formula, symmetry, functional, result
BiLu2Sb, R-3m, PBEsol, bulk elastic modulus 64 GPa
GeO5PbTi, C2/c, HSE06, calculated band-gap energy 3.20 eV